First-principles data

compound  symmetry  theory  remark  result
HgMg₂Se₆Zn₃  P3m1, trigonal  DFT-PBEsol  -  elastic modulus C13 37.10 GPa; elastic modulus C33 99.38 GPa; elastic modulus C44 16.08 GPa; VRH Poisson's ratio 0.342; longitudinal wave velocity of the polycrystalline aggregate 3.966 km/s; S-wave velocity of the polycrystalline material 1.943 km/s
FeOPdTe  P4/nmm, tetragonal  hybrid DFT (HSE06)  doubtful: it relaxed to a cell whose proportions differ from the given one's by over 8%  elastic modulus C13 22.29 GPa; elastic modulus C33 88.49 GPa; elastic modulus C44 5.64 GPa; highest spin moment of any atom 3.785 μ_B; VRH Poisson's ratio 0.348
CuIr  R-3m, rhombohedral  DFT-PBEsol  -  elastic modulus C13 170.2 GPa; elastic modulus C33 409.3 GPa; elastic modulus C44 87.46 GPa; VRH Poisson's ratio 0.323; longitudinal wave velocity of the polycrystalline aggregate 5.055 km/s; S-wave velocity of the polycrystalline material 2.587 km/s
W2RuIr  I4/mmm  DFT-PBEsol  -  elastic modulus C13 261.7 GPa; elastic modulus C33 534.9 GPa; elastic modulus C44 209.8 GPa; orientationally averaged unscreened plasma frequency 7.855 eV; in-plane Drude plasma frequency 8.337 eV; ωp ∥ c 6.788 eV
Mg2Zn5S7  R3m  DFT-PBEsol  -  elastic modulus C13 44.22 GPa; elastic modulus C33 132.8 GPa; elastic modulus C44 20.83 GPa; VRH Poisson's ratio 0.331; longitudinal wave velocity of the polycrystalline aggregate 5.519 km/s; S-wave velocity of the polycrystalline material 2.774 km/s
Be₃CdTe₇Zn₃  R3m, rhombohedral  DFT-PBEsol  -  elastic modulus C13 29.93 GPa; elastic modulus C33 107.2 GPa; elastic modulus C44 22.92 GPa; VRH Poisson's ratio 0.283; longitudinal wave velocity of the polycrystalline aggregate 3.951 km/s; S-wave velocity of the polycrystalline material 2.172 km/s
CoNiPt₄  P4/mmm, tetragonal  DFT-PBEsol  -  elastic modulus C13 203.7 GPa; elastic modulus C33 346.2 GPa; elastic modulus C44 124.7 GPa; highest spin moment of any atom 1.998 μ_B; VRH Poisson's ratio 0.318; longitudinal wave velocity of the polycrystalline aggregate 4.743 km/s
Ru2NiGa  P4/mmm  DFT (r2SCAN)  -  elastic modulus C13 212.9 GPa; elastic modulus C33 328.2 GPa; elastic modulus C44 173.0 GPa; VRH Poisson's ratio 0.299; longitudinal wave velocity of the polycrystalline aggregate 6.153 km/s; S-wave velocity of the polycrystalline material 3.293 km/s
InMgPt₂  I4/mmm, tetragonal  DFT-PBEsol  -  elastic modulus C13 134.4 GPa; elastic modulus C33 219.7 GPa; elastic modulus C44 78.03 GPa; orientationally averaged unscreened plasma frequency 6.806 eV; in-plane Drude plasma frequency 5.417 eV; ωp ∥ c 8.960 eV
CGa₂Mn₂Y  P4/mmm, tetragonal  HISS  -  elastic modulus C13 51.56 GPa; elastic modulus C33 147.5 GPa; elastic modulus C44 66.31 GPa; highest spin moment of any atom 3.510 μ_B; VRH Poisson's ratio 0.217; longitudinal wave velocity of the polycrystalline aggregate 5.511 km/s
InAlO3  R3c  DFT-PBEsol  -  elastic modulus C13 92.54 GPa; elastic modulus C33 250.6 GPa; elastic modulus C44 93.67 GPa; VRH Poisson's ratio 0.263; longitudinal wave velocity of the polycrystalline aggregate 7.166 km/s; S-wave velocity of the polycrystalline material 4.062 km/s
Ca₆S₅Se  P-62m, hexagonal  DFT (LDA)  -  elastic modulus C13 32.75 GPa; elastic modulus C33 151.8 GPa; elastic modulus C44 43.52 GPa; VRH Poisson's ratio 0.245; longitudinal wave velocity of the polycrystalline aggregate 6.401 km/s; S-wave velocity of the polycrystalline material 3.720 km/s